Relaxed structures from a DFT study of COOH adsorbed on Ru(10-15) precovered with 5.9 C2H5 per nm²

They can include metastable forms and reference structures, such as a clean host or a free molecule. Learned potentials proposed many of the starting structures, and made any amorphous part.

A slab (C17H41O2Ru80), relaxed in rev-vdW-DF2 with the first 40 atoms held:
140
Lattice="12.5651 0 0 -1.1695 10.7792 0 0 0 25" pbc="T T F"
Ru 6.883 0.747 6
Ru 6.591 3.442 6
Ru 6.299 6.136 6
Ru 6.006 8.831 6
Ru 0.308 0.034 6.134
Ru 0.016 2.728 6.134
Ru -0.276 5.423 6.134
Ru -0.569 8.118 6.134
Ru 4.544 1.856 6.803
Ru 4.252 4.551 6.803
Ru 3.96 7.246 6.803
Ru 3.667 9.941 6.803
Ru 10.535 1.143 6.937
Ru 10.242 3.838 6.937
Ru 9.95 6.533 6.937
Ru 9.657 9.227 6.937
Ru 2.498 0.271 7.607
Ru 2.205 2.966 7.607
Ru 1.913 5.661 7.607
Ru 1.621 8.355 7.607
Ru 8.196 2.252 7.741
Ru 7.903 4.947 7.741
Ru 7.611 7.642 7.741
Ru 7.318 10.337 7.741
Ru 0.159 1.381 8.411
Ru -0.134 4.075 8.411
Ru -0.426 6.77 8.411
Ru -0.718 9.465 8.411
Ru 6.149 0.667 8.544
Ru 5.857 3.362 8.544
Ru 5.564 6.057 8.544
Ru 5.272 8.752 8.544
Ru 10.385 2.49 9.214
Ru 10.092 5.185 9.214
Ru 9.8 7.88 9.214
Ru 9.508 10.574 9.214
Ru 3.81 1.777 9.348
Ru 3.518 4.471 9.348
Ru 3.225 7.166 9.348
Ru 2.933 9.861 9.348
Ru 8.364 0.912 10.013
Ru 8.042 3.584 10.02
Ru 7.76 6.304 10.014
Ru 7.458 8.986 10.008
Ru 1.766 0.192 10.129
Ru 1.474 2.884 10.123
Ru 1.185 5.582 10.12
Ru 0.874 8.276 10.124
Ru 5.988 2.01 10.764
Ru 5.698 4.692 10.803
Ru 5.396 7.413 10.796
Ru 5.114 10.086 10.791
Ru 11.986 1.297 10.923
Ru 11.689 4.03 10.921
Ru 11.394 6.674 10.941
Ru 11.091 9.387 10.925
Ru 3.64 3.131 11.611
Ru 3.36 5.843 11.645
Ru 3.019 8.512 11.595
Ru 3.915 0.422 11.66
Ru 9.655 2.412 11.701
Ru 9.328 5.073 11.724
Ru 8.719 10.487 11.745
Ru 9.017 7.802 11.768
Ru 1.56 1.537 12.335
Ru 1.31 4.261 12.32
Ru 1.058 6.887 12.313
Ru 0.683 9.643 12.332
Ru 7.557 0.834 12.448
Ru 7.292 3.575 12.491
Ru 6.944 6.193 12.451
Ru 6.639 8.868 12.462
Ru 11.895 2.723 13.064
Ru 11.257 7.989 13.103
Ru 11.057 10.748 13.159
Ru 5.246 1.935 13.281
Ru 4.94 4.665 13.327
Ru 4.466 10.097 13.286
Ru 11.791 5.367 13.372
Ru 4.664 7.323 13.393
C 9.318 8.614 13.731
H 9.427 5.014 13.796
O 9.152 9.971 13.798
C 8.326 4.755 13.995
H 7.891 0.908 14.286
H 7.918 5.771 14.276
H 3.151 2.325 14.473
H 1.648 8.287 14.547
C 6.809 0.578 14.62
H 3.575 3.975 14.639
C 4.034 2.935 14.751
O 8.714 8.043 14.843
H 3.459 9.716 14.819
H 6.352 1.607 14.863
H 11.785 2.748 14.908
H 5.832 5.114 14.94
H -0.716 7.955 14.86
C 3.761 8.591 14.91
C 11.951 3.906 15.015
C -0.736 6.797 15.033
H 8.925 2.98 15.11
C 5.35 6.156 15.128
H 2.446 6.86 15.235
C 0.04 0.017 15.273
C 8.336 3.896 15.272
H 6.283 6.725 15.305
C 2.416 7.959 15.271
H 1.529 3.762 15.372
H 0.31 6.691 15.351
H 8.441 8.796 15.414
H 1.023 10.462 15.372
H 1.713 1.378 15.529
H 7.319 3.591 15.562
H 11.028 4.141 15.57
H 11.122 9.795 15.617
H 11.848 0.725 15.655
C 1.426 0.351 15.795
H 4.445 8.594 15.77
C 0.611 4.002 15.927
H 9.873 6.349 15.939
H 6.431 9.775 15.893
C 5.946 10.758 16
H 8.774 4.445 16.125
C 4.43 2.677 16.203
C 10.903 6.579 16.232
H 0.731 5.012 16.346
H 3.631 5.473 16.33
H 2.083 8.257 16.284
H 4.523 1.595 16.382
C 4.585 6.007 16.445
H 5.383 3.149 16.484
H 7.782 0.633 16.588
H 5.022 10.611 16.578
H 0.539 3.3 16.778
H 1.479 0.268 16.899
H 3.66 3.051 16.902
H 11.28 5.767 16.87
H 4.362 6.982 16.898
H 10.86 7.485 16.862
H 5.188 5.447 17.179

A slab (C17H41O2Ru80), relaxed in rev-vdW-DF2 with the first 40 atoms held:
140
Lattice="12.5651 0 0 -1.1695 10.7792 0 0 0 25" pbc="T T F"
Ru 6.883 0.747 6
Ru 6.591 3.442 6
Ru 6.299 6.136 6
Ru 6.006 8.831 6
Ru 0.308 0.034 6.134
Ru 0.016 2.728 6.134
Ru -0.276 5.423 6.134
Ru -0.569 8.118 6.134
Ru 4.544 1.856 6.803
Ru 4.252 4.551 6.803
Ru 3.96 7.246 6.803
Ru 3.667 9.941 6.803
Ru 10.535 1.143 6.937
Ru 10.242 3.838 6.937
Ru 9.95 6.533 6.937
Ru 9.657 9.227 6.937
Ru 2.498 0.271 7.607
Ru 2.205 2.966 7.607
Ru 1.913 5.661 7.607
Ru 1.621 8.355 7.607
Ru 8.196 2.252 7.741
Ru 7.903 4.947 7.741
Ru 7.611 7.642 7.741
Ru 7.318 10.337 7.741
Ru 0.159 1.381 8.411
Ru -0.134 4.075 8.411
Ru -0.426 6.77 8.411
Ru -0.718 9.465 8.411
Ru 6.149 0.667 8.544
Ru 5.857 3.362 8.544
Ru 5.564 6.057 8.544
Ru 5.272 8.752 8.544
Ru 10.385 2.49 9.214
Ru 10.092 5.185 9.214
Ru 9.8 7.88 9.214
Ru 9.508 10.574 9.214
Ru 3.81 1.777 9.348
Ru 3.518 4.471 9.348
Ru 3.225 7.166 9.348
Ru 2.933 9.861 9.348
Ru 8.343 0.91 10.019
Ru 8.054 3.603 9.989
Ru 7.763 6.301 10.014
Ru 7.473 8.991 10.017
Ru 1.773 0.194 10.129
Ru 1.485 2.879 10.126
Ru 1.185 5.577 10.11
Ru 0.891 8.28 10.111
Ru 5.986 2.014 10.786
Ru 5.729 4.724 10.757
Ru 5.394 7.4 10.801
Ru 5.112 10.097 10.794
Ru 11.959 1.316 10.911
Ru 11.676 3.991 10.963
Ru 11.375 6.682 10.967
Ru 11.088 9.377 10.952
Ru 3.639 3.105 11.628
Ru 3.353 5.852 11.626
Ru 3.042 8.497 11.616
Ru 3.927 0.43 11.661
Ru 9.642 2.412 11.691
Ru 9.315 5.111 11.72
Ru 9.057 7.797 11.711
Ru 8.776 10.489 11.703
Ru 1.535 1.504 12.34
Ru 1.026 6.966 12.282
Ru 0.715 9.616 12.31
Ru 1.273 4.199 12.352
Ru 7.529 0.805 12.486
Ru 7.245 3.514 12.511
Ru 6.983 6.208 12.459
Ru 6.679 8.847 12.476
Ru 11.886 2.576 13.127
Ru 4.957 4.698 13.187
Ru 11.684 5.335 13.162
Ru 11.342 7.979 13.204
Ru 11.048 10.658 13.153
Ru 5.229 1.988 13.344
Ru 4.504 10.025 13.275
Ru 4.591 7.315 13.44
H 1.851 4.64 14.119
H 9.609 2.557 14.248
H 7.688 9.116 14.283
H 7.987 0.731 14.368
H 3.139 0.881 14.49
C 7.219 3.401 14.532
C 0.841 5.061 14.513
H 2.952 2.64 14.586
C 6.105 10.637 14.648
H 10.657 5.531 14.733
H 1.146 6.1 14.732
H 8.568 6.91 14.693
C 3.647 1.81 14.801
C 10.577 2.526 14.779
H 8.589 4.643 14.788
H 1.617 8.251 14.843
H 3.537 9.763 14.826
C 10.735 6.684 14.861
H 4.712 4.682 15.028
C 3.765 8.628 15.002
O 6.392 2.638 15.101
C 4.599 5.843 15.117
H -0.774 8.776 15.093
C 7.011 9.504 15.1
C 11.411 9.835 15.061
H 10.728 3.536 15.2
O 8.001 4.111 15.37
C 9.37 7.045 15.441
H 6.738 0.326 15.488
H 10.261 0.512 15.512
H 3.553 5.886 15.458
H 6.461 8.651 15.513
H 10.411 9.798 15.523
H 11.509 6.796 15.64
C 2.419 8.216 15.602
H 0.854 10.482 15.586
H 0.509 3.228 15.663
C 0.629 4.309 15.83
H 9.348 8.096 15.761
H 4.516 8.657 15.806
H 0.803 0.941 15.862
C 10.487 1.512 15.902
H 6.593 6.296 15.904
H 7.734 9.838 15.867
C -0.177 10.639 15.918
H 2.446 7.205 16.034
C 4.015 1.778 16.274
C 5.561 6.175 16.26
H 9.13 6.431 16.329
H -0.261 4.667 16.371
H 2.138 8.899 16.423
H 4.732 0.976 16.512
H 11.406 1.444 16.5
H 1.5 4.449 16.498
H 9.666 1.794 16.589
H 4.466 2.721 16.614
H 5.261 7.095 16.781
H 3.109 1.603 16.884
H 5.576 5.366 17.011
H -0.242 10.337 16.981

A slab (C17H41O2Ru80), relaxed in rev-vdW-DF2 with the first 40 atoms held:
140
Lattice="12.5651 0 0 -1.1695 10.7792 0 0 0 25" pbc="T T F"
Ru 6.883 0.747 6
Ru 6.591 3.442 6
Ru 6.299 6.136 6
Ru 6.006 8.831 6
Ru 0.308 0.034 6.134
Ru 0.016 2.728 6.134
Ru -0.276 5.423 6.134
Ru -0.569 8.118 6.134
Ru 4.544 1.856 6.803
Ru 4.252 4.551 6.803
Ru 3.96 7.246 6.803
Ru 3.667 9.941 6.803
Ru 10.535 1.143 6.937
Ru 10.242 3.838 6.937
Ru 9.95 6.533 6.937
Ru 9.657 9.227 6.937
Ru 2.498 0.271 7.607
Ru 2.205 2.966 7.607
Ru 1.913 5.661 7.607
Ru 1.621 8.355 7.607
Ru 8.196 2.252 7.741
Ru 7.903 4.947 7.741
Ru 7.611 7.642 7.741
Ru 7.318 10.337 7.741
Ru 0.159 1.381 8.411
Ru -0.134 4.075 8.411
Ru -0.426 6.77 8.411
Ru -0.718 9.465 8.411
Ru 6.149 0.667 8.544
Ru 5.857 3.362 8.544
Ru 5.564 6.057 8.544
Ru 5.272 8.752 8.544
Ru 10.385 2.49 9.214
Ru 10.092 5.185 9.214
Ru 9.8 7.88 9.214
Ru 9.508 10.574 9.214
Ru 3.81 1.777 9.348
Ru 3.518 4.471 9.348
Ru 3.225 7.166 9.348
Ru 2.933 9.861 9.348
Ru 8.332 0.906 10.012
Ru 8.052 3.606 9.977
Ru 7.747 6.29 9.991
Ru 7.472 8.995 10.003
Ru 1.76 0.179 10.106
Ru 1.474 2.889 10.121
Ru 1.179 5.565 10.122
Ru 0.899 8.284 10.132
Ru 5.996 2.005 10.788
Ru 5.707 4.722 10.775
Ru 5.409 7.388 10.796
Ru 5.112 10.111 10.792
Ru 11.979 1.307 10.943
Ru 11.681 4.006 10.904
Ru 11.373 6.682 10.934
Ru 11.124 9.383 10.943
Ru 3.925 0.412 11.62
Ru 3.644 3.116 11.634
Ru 3.318 5.803 11.624
Ru 3.069 8.508 11.645
Ru 9.632 2.417 11.69
Ru 9.357 5.109 11.709
Ru 9.034 7.787 11.713
Ru 8.768 10.508 11.681
Ru 1.6 1.508 12.305
Ru 1.259 4.188 12.337
Ru 0.972 6.893 12.342
Ru 7.016 6.213 12.443
Ru 0.687 9.515 12.44
Ru 7.626 0.846 12.504
Ru 7.256 3.539 12.493
Ru 6.677 8.891 12.453
Ru 12.166 0.005 13.107
Ru 11.603 5.241 13.146
Ru 11.18 8.065 13.148
Ru 11.955 2.578 13.16
Ru 5.24 2.013 13.298
Ru 4.928 4.649 13.299
Ru 4.771 7.386 13.278
Ru 4.394 10.03 13.294
H 9.62 0.276 14.206
H 9.37 2.013 14.156
H 1.288 7.234 14.155
C 8.83 1.05 14.304
C 0.735 8.269 14.25
H 6.981 8.939 14.315
C 6.959 3.818 14.465
H 2.804 10.407 14.52
H 3.636 1.295 14.553
C 5.896 8.628 14.631
H 9.15 9.153 14.603
H 9.151 7.402 14.744
H -0.293 7.918 14.658
C 4.493 0.598 14.774
H 2.097 4.949 14.787
C 9.801 8.291 14.813
H 3.748 6.839 14.897
H 5.444 9.674 14.856
H 11.951 0.332 15.039
C 12.209 1.454 14.992
O 5.866 3.301 14.957
H 8.509 4.769 14.951
C 4.129 5.762 14.951
C 10.895 4.913 15.106
H 10.395 3.935 15.206
H 10.131 5.706 15.207
H 1.749 1.05 15.318
O 7.699 4.437 15.398
H 11.335 1.874 15.527
C 2.953 4.946 15.483
H 2.47 8.779 15.468
H 3.251 3.897 15.647
C 1.374 8.769 15.557
C 8.269 1.014 15.719
H 4.946 5.76 15.688
C 0.936 1.625 15.786
H 1.265 2.672 15.813
H 1.03 9.78 15.813
H 7.473 1.749 15.888
H 6.694 7.085 15.948
H 7.867 0.027 15.982
C 6.161 8.044 16.028
H -0.009 5.989 16.058
H 0.09 4.232 16.199
C 11.956 5.076 16.192
C 10.4 8.43 16.212
C 4.858 0.657 16.25
H 11.045 9.319 16.303
H 9.073 1.231 16.45
H 1.12 8.102 16.401
H 5.273 1.635 16.527
H 2.606 5.343 16.457
H 10.998 7.557 16.508
H 4.421 10.668 16.536
H 5.217 7.87 16.565
H 6.779 8.723 16.64
H 0.829 1.276 16.831
H 3.957 0.493 16.869
H 9.598 8.539 16.967
H 11.493 5.134 17.195

A slab (C17H41O2Ru80), relaxed in rev-vdW-DF2 with the first 40 atoms held:
140
Lattice="12.5651 0 0 -1.1695 10.7792 0 0 0 25" pbc="T T F"
Ru 6.883 0.747 6
Ru 6.591 3.442 6
Ru 6.299 6.136 6
Ru 6.006 8.831 6
Ru 0.308 0.034 6.134
Ru 0.016 2.728 6.134
Ru -0.276 5.423 6.134
Ru -0.569 8.118 6.134
Ru 4.544 1.856 6.803
Ru 4.252 4.551 6.803
Ru 3.96 7.246 6.803
Ru 3.667 9.941 6.803
Ru 10.535 1.143 6.937
Ru 10.242 3.838 6.937
Ru 9.95 6.533 6.937
Ru 9.657 9.227 6.937
Ru 2.498 0.271 7.607
Ru 2.205 2.966 7.607
Ru 1.913 5.661 7.607
Ru 1.621 8.355 7.607
Ru 8.196 2.252 7.741
Ru 7.903 4.947 7.741
Ru 7.611 7.642 7.741
Ru 7.318 10.337 7.741
Ru 0.159 1.381 8.411
Ru -0.134 4.075 8.411
Ru -0.426 6.77 8.411
Ru -0.718 9.465 8.411
Ru 6.149 0.667 8.544
Ru 5.857 3.362 8.544
Ru 5.564 6.057 8.544
Ru 5.272 8.752 8.544
Ru 10.385 2.49 9.214
Ru 10.092 5.185 9.214
Ru 9.8 7.88 9.214
Ru 9.508 10.574 9.214
Ru 3.81 1.777 9.348
Ru 3.518 4.471 9.348
Ru 3.225 7.166 9.348
Ru 2.933 9.861 9.348
Ru 8.366 0.911 10.012
Ru 8.044 3.587 10.022
Ru 7.761 6.303 10.013
Ru 7.458 8.988 10.012
Ru 1.771 0.194 10.138
Ru 1.473 2.883 10.123
Ru 1.183 5.584 10.117
Ru 0.88 8.276 10.124
Ru 5.989 2.006 10.766
Ru 5.695 4.689 10.8
Ru 5.404 7.422 10.78
Ru 5.112 10.085 10.765
Ru 11.986 1.298 10.932
Ru 11.686 4.029 10.925
Ru 11.387 6.675 10.939
Ru 11.091 9.391 10.927
Ru 3.643 3.127 11.611
Ru 3.352 5.827 11.626
Ru 3.03 8.523 11.61
Ru 3.933 0.413 11.691
Ru 9.647 2.416 11.706
Ru 9.33 5.08 11.727
Ru 8.724 10.491 11.748
Ru 9.013 7.806 11.769
Ru 1.566 1.541 12.338
Ru 1.31 4.26 12.317
Ru 1.06 6.884 12.309
Ru 0.686 9.64 12.338
Ru 7.551 0.829 12.448
Ru 7.289 3.582 12.493
Ru 6.926 6.195 12.452
Ru 6.596 8.885 12.475
Ru 11.896 2.733 13.072
Ru 11.254 7.995 13.095
Ru 11.051 10.765 13.166
Ru 5.255 1.951 13.296
Ru 4.93 4.656 13.32
Ru 4.691 7.323 13.285
Ru 11.801 5.388 13.376
Ru 4.44 10.099 13.36
C 9.323 8.612 13.734
H 9.39 5.075 13.794
O 9.15 9.967 13.797
C 8.296 4.789 13.992
H 7.911 0.957 14.238
H 7.86 5.8 14.271
H 1.377 9.195 14.538
C 6.846 0.601 14.627
H 3.25 2.274 14.564
H 3.522 3.962 14.611
C 4.076 2.982 14.788
H 2.352 7.739 14.77
H -0.699 8.006 14.832
O 8.726 8.037 14.845
H 6.38 1.623 14.879
H 11.874 2.802 14.932
C 11.983 3.963 15.029
H 5.666 5.233 15.022
C -0.683 6.848 15.017
H 8.931 3.038 15.122
C 5.225 6.301 15.094
C 2.171 8.75 15.176
C 3.418 9.608 15.185
C 12.506 0.125 15.289
C 8.325 3.945 15.277
H 0.375 6.779 15.312
H 1.561 3.886 15.407
H 6.145 6.837 15.394
H 8.435 8.786 15.412
H 1.383 1.734 15.514
H 2.098 0.127 15.596
H 11.612 0.691 15.614
H 7.316 3.627 15.573
H 11.047 4.173 15.575
H 11.19 9.867 15.639
H 3.173 10.607 15.593
H 4.176 9.168 15.85
C 1.213 0.712 15.872
C 0.633 4.127 15.944
H 3.238 5.851 15.925
H 6.522 9.814 15.886
C 7.278 0.049 15.996
H 9.944 6.412 15.959
H 8.759 4.512 16.121
C 4.503 2.87 16.249
C 4.198 6.295 16.228
C 10.979 6.639 16.236
H 1.737 8.64 16.191
H 0.731 5.155 16.317
H 8.044 0.69 16.465
H 4.731 1.825 16.511
H 5.391 3.474 16.489
H 3.993 7.316 16.579
H 5.254 10.767 16.683
H 0.573 3.465 16.826
H 3.691 3.197 16.923
H 11.359 5.828 16.873
H 10.95 7.549 16.861
H 1.175 0.751 16.98
H 4.57 5.724 17.096

A slab (C17H41O2Ru80), relaxed in rev-vdW-DF2 with the first 40 atoms held:
140
Lattice="12.5651 0 0 -1.1695 10.7792 0 0 0 25" pbc="T T F"
Ru 6.883 0.747 6
Ru 6.591 3.442 6
Ru 6.299 6.136 6
Ru 6.006 8.831 6
Ru 0.308 0.034 6.134
Ru 0.016 2.728 6.134
Ru -0.276 5.423 6.134
Ru -0.569 8.118 6.134
Ru 4.544 1.856 6.803
Ru 4.252 4.551 6.803
Ru 3.96 7.246 6.803
Ru 3.667 9.941 6.803
Ru 10.535 1.143 6.937
Ru 10.242 3.838 6.937
Ru 9.95 6.533 6.937
Ru 9.657 9.227 6.937
Ru 2.498 0.271 7.607
Ru 2.205 2.966 7.607
Ru 1.913 5.661 7.607
Ru 1.621 8.355 7.607
Ru 8.196 2.252 7.741
Ru 7.903 4.947 7.741
Ru 7.611 7.642 7.741
Ru 7.318 10.337 7.741
Ru 0.159 1.381 8.411
Ru -0.134 4.075 8.411
Ru -0.426 6.77 8.411
Ru -0.718 9.465 8.411
Ru 6.149 0.667 8.544
Ru 5.857 3.362 8.544
Ru 5.564 6.057 8.544
Ru 5.272 8.752 8.544
Ru 10.385 2.49 9.214
Ru 10.092 5.185 9.214
Ru 9.8 7.88 9.214
Ru 9.508 10.574 9.214
Ru 3.81 1.777 9.348
Ru 3.518 4.471 9.348
Ru 3.225 7.166 9.348
Ru 2.933 9.861 9.348
Ru 8.353 0.915 10.042
Ru 8.066 3.594 10.014
Ru 7.757 6.297 10.012
Ru 7.469 8.992 10.02
Ru 1.772 0.194 10.126
Ru 1.477 2.883 10.123
Ru 1.179 5.583 10.113
Ru 0.884 8.278 10.105
Ru 5.985 2.017 10.777
Ru 5.725 4.72 10.765
Ru 5.396 7.398 10.791
Ru 5.104 10.093 10.796
Ru 11.973 1.288 10.92
Ru 11.363 6.686 10.947
Ru 11.679 4.025 10.953
Ru 11.089 9.383 10.959
Ru 3.922 0.42 11.646
Ru 3.638 3.106 11.623
Ru 3.338 5.855 11.628
Ru 3.03 8.493 11.6
Ru 9.327 5.13 11.712
Ru 9.052 7.79 11.707
Ru 8.777 10.469 11.704
Ru 9.627 2.399 11.824
Ru 1.581 1.495 12.332
Ru 1.344 4.249 12.3
Ru 0.991 6.904 12.301
Ru 0.725 9.626 12.303
Ru 7.497 0.792 12.491
Ru 7.201 3.533 12.517
Ru 6.977 6.214 12.455
Ru 6.658 8.841 12.477
Ru 11.92 2.652 13.091
Ru 4.925 4.697 13.203
Ru 11.715 5.282 13.212
Ru 11.312 7.976 13.208
Ru 11.098 10.656 13.153
Ru 5.187 1.965 13.331
Ru 4.483 10.01 13.271
Ru 4.602 7.327 13.41
H 9.128 2.316 13.617
C 10.143 2.494 14.198
H 7.85 0.716 14.407
H 2.744 2.185 14.383
H 7.572 9.125 14.432
C 7.075 3.461 14.546
H 10.326 5.604 14.478
H 3.334 0.535 14.641
H 9.972 3.503 14.591
H 1.483 8.835 14.62
H 8.415 7.061 14.689
C 5.982 10.63 14.704
C 3.608 1.593 14.766
H 0.004 2.932 14.84
H 2.054 4.472 14.806
H 8.303 4.842 14.825
C 10.564 6.694 14.782
C -0.107 4.093 14.91
H 1.951 7.162 14.895
C 3.623 8.603 14.928
H 3.561 9.754 14.915
H 10.099 0.465 14.974
H 4.574 4.747 15.036
O 6.305 2.638 15.11
C 4.561 5.913 15.12
H -0.884 8.79 15.12
C 11.284 9.849 15.091
C 2.174 8.197 15.2
C 6.879 9.521 15.222
C 10.074 1.498 15.343
O 7.817 4.207 15.397
C 9.243 7.114 15.421
H 6.589 0.34 15.515
C 1.22 4.518 15.53
H 3.527 6.039 15.472
H 10.255 9.783 15.478
H 11.337 6.64 15.572
H 6.311 8.671 15.617
H 11.65 4.184 15.657
H 9.288 8.147 15.793
H 4.25 8.445 15.818
H 0.652 10.629 15.756
H 9.152 1.642 15.938
H 1.152 5.554 15.894
H 6.567 6.361 15.897
H 10.924 1.636 16.029
H 7.557 9.873 16.023
H 0.466 0.929 16.093
C -0.402 10.651 16.053
C 3.871 1.915 16.227
C 5.544 6.206 16.256
H 8.996 6.474 16.288
H 1.911 8.302 16.27
H 4.122 2.973 16.39
H 1.495 3.878 16.389
H 4.705 1.323 16.637
H 2.975 1.687 16.834
H 5.239 7.099 16.821
H 5.581 5.368 16.973
H -0.473 10.247 17.081

A slab (C16H40Ru80), relaxed in rev-vdW-DF2 with the first 40 atoms held:
136
Lattice="12.5651 0 0 -1.1695 10.7792 0 0 0 25" pbc="T T F"
Ru 6.883 0.747 6
Ru 6.591 3.442 6
Ru 6.299 6.136 6
Ru 6.006 8.831 6
Ru 0.308 0.034 6.134
Ru 0.016 2.728 6.134
Ru -0.276 5.423 6.134
Ru -0.569 8.118 6.134
Ru 4.544 1.856 6.803
Ru 4.252 4.551 6.803
Ru 3.96 7.246 6.803
Ru 3.667 9.941 6.803
Ru 10.535 1.143 6.937
Ru 10.242 3.838 6.937
Ru 9.95 6.533 6.937
Ru 9.657 9.227 6.937
Ru 2.498 0.271 7.607
Ru 2.205 2.966 7.607
Ru 1.913 5.661 7.607
Ru 1.621 8.355 7.607
Ru 8.196 2.252 7.741
Ru 7.903 4.947 7.741
Ru 7.611 7.642 7.741
Ru 7.318 10.337 7.741
Ru 0.159 1.381 8.411
Ru -0.134 4.075 8.411
Ru -0.426 6.77 8.411
Ru -0.718 9.465 8.411
Ru 6.149 0.667 8.544
Ru 5.857 3.362 8.544
Ru 5.564 6.057 8.544
Ru 5.272 8.752 8.544
Ru 10.385 2.49 9.214
Ru 10.092 5.185 9.214
Ru 9.8 7.88 9.214
Ru 9.508 10.574 9.214
Ru 3.81 1.777 9.348
Ru 3.518 4.471 9.348
Ru 3.225 7.166 9.348
Ru 2.933 9.861 9.348
Ru 8.339 0.898 10.015
Ru 8.057 3.606 10.008
Ru 7.75 6.292 9.992
Ru 7.475 8.997 10.004
Ru 1.762 0.18 10.102
Ru 1.474 2.888 10.114
Ru 1.179 5.568 10.12
Ru 0.902 8.286 10.134
Ru 5.99 2.009 10.784
Ru 5.702 4.724 10.778
Ru 5.411 7.385 10.795
Ru 5.103 10.104 10.776
Ru 11.984 1.312 10.945
Ru 11.676 4.005 10.918
Ru 11.375 6.68 10.939
Ru 11.126 9.384 10.943
Ru 3.93 0.41 11.617
Ru 3.323 5.803 11.61
Ru 3.079 8.511 11.647
Ru 9.629 2.391 11.733
Ru 3.655 3.128 11.652
Ru 9.36 5.118 11.713
Ru 9.043 7.79 11.709
Ru 8.783 10.488 11.685
Ru 1.613 1.511 12.302
Ru 1.272 4.194 12.331
Ru 0.977 6.896 12.345
Ru 7.003 6.191 12.449
Ru 6.683 8.912 12.449
Ru 0.698 9.523 12.435
Ru 7.596 0.901 12.486
Ru 7.206 3.556 12.48
Ru 12.168 0.003 13.102
Ru 11.632 5.253 13.146
Ru 11.19 8.073 13.148
Ru 12.001 2.582 13.171
Ru 5.268 2.025 13.276
Ru 4.992 4.631 13.285
Ru 4.799 7.386 13.299
Ru 4.423 10.065 13.287
H 9.756 2.126 13.807
C 8.752 1.671 14.124
H 1.304 7.246 14.158
C 0.762 8.287 14.24
H 7.025 8.991 14.28
H 9.087 0.726 14.595
C 5.938 8.675 14.613
H 9.188 9.224 14.591
H 8.009 3.656 14.721
H 9.148 7.466 14.732
H -0.264 7.96 14.664
H 3.048 10.489 14.693
H 3.676 1.332 14.759
H 2.233 4.956 14.848
C 9.815 8.342 14.808
H 5.489 9.726 14.835
C 4.626 0.755 14.863
H 11.966 0.307 15.026
C 12.204 1.436 15
C 4.305 5.651 15.013
H 4.006 6.757 15.015
C 8.147 2.634 15.141
C 10.903 4.922 15.088
H 10.477 3.914 15.193
H 10.065 5.635 15.175
H 1.759 1.11 15.319
H 2.529 8.801 15.39
H 11.32 1.831 15.538
H 7.162 2.298 15.49
C 1.436 8.819 15.515
C 3.08 4.908 15.554
H 3.305 3.844 15.725
H 5.152 5.588 15.718
H 1.121 9.847 15.742
C 0.917 1.614 15.816
H 1.191 2.673 15.912
H 6.801 7.183 15.943
H 8.801 2.76 16.026
H -0.035 6.1 15.993
C 6.237 8.126 16.017
H 0.157 4.353 16.148
C 11.978 5.159 16.145
C 10.412 8.46 16.209
C 5.18 0.875 16.28
H 11.09 9.324 16.306
H 6.184 0.438 16.385
H 1.191 8.186 16.387
H 2.745 5.341 16.517
H 10.974 7.564 16.506
H 5.246 1.928 16.591
H 5.306 7.931 16.569
H 6.841 8.836 16.608
H 0.82 1.195 16.836
H 4.519 0.361 17.003
H 9.61 8.598 16.96
H 11.534 5.206 17.158
